Simulation summary

compound & case & functional & remark & result \\
\hline
bilayer of GaSe-type GaInS2 (S-Ga-In-S from the bottom) on HfSe2 in AbC BccB stacking & stacking notation starts at the bottom, capitals mark anions, common in-plane lattice imposed on the layers & rev-vdW-DF2 & not checked against measurements & valence band maximum relative to the vacuum above -6.025 eV; conduction band minimum relative to the vacuum above -5.533 eV \\
ZrS2-supported ZrSSe layer (Se-Zr-S bottom to top) in AbC BcA registry & stacking notation starts at the bottom, capitals mark anions, common in-plane lattice imposed on the layers & rev-vdW-DF2 with spin-orbit coupling & not checked against measurements & valence band maximum relative to the vacuum above (at Γ) -5.811 eV; share of the valence band maximum on layer 1 from the bottom 0.00 %; share of the valence band maximum on layer 2 from the bottom 100 %; conduction band minimum relative to the vacuum above (at M) -5.481 eV; share of the conduction band minimum on layer 1 from the bottom 57 %; share of the conduction band minimum on layer 2 from the bottom 42 % \\